LaFeSiH (P4/nmm); r2SCAN meta-GGA; magnetic moment per atom: 0.00 μ_B/atom
CsNaSe (P4/nmm); r2SCAN+rVV10; calculated band-gap energy: 2.73 eV
EuTiO₃Cl (C2/m); GGA-PBEsol; ΔE(f → empty bands) in the Hubbard-I limit: 8.5 eV
K₂SiN₂ (Ibam); r2SCAN+rVV10; density: 2.77 g/cm^3; decomposition energy (negative if stable): -4 meV/atom; E_coh per atom: 4.01 eV/atom
FeB₂O₄ (C222₁); r2SCAN+U; site magnetic moment (max.): 3.37 Bohr magnetons; saturation magnetization: 0.00 T; min(E_non-FM) − E_FM: -17 meV per magnetic atom
CsCoP (P4/nmm); r2SCAN meta-GGA (remark: the magnetic order is undecided); magnetic moment per atom: 0.13 μ_B/atom
Mg₂BeP₂ (I4₁/acd); r2SCAN meta-GGA; E_f: -0.58 eV/atom
ThRh₆SnAs₃ (P6̄m2); r2SCAN meta-GGA; E_f: -0.72 eV/atom
TlSbSe₂ (P2₁/c); r2SCAN meta-GGA; E_f: -0.39 eV/atom
Cs₃PtI (R3c); r2SCAN+rVV10; density: 4.68 g/cm^3; decomposition energy (negative if stable): 105 meV/atom; E_coh per atom: 2.67 eV/atom
Ba4Se3Cl2 (R-3m); G0W0 from r2SCAN, before the exciton; one-shot GW bandgap before subtracting the exciton binding energy: 4.16 eV
In(OH)₂F (Cc); r2SCAN+rVV10; volume: 9.8 Å3/atom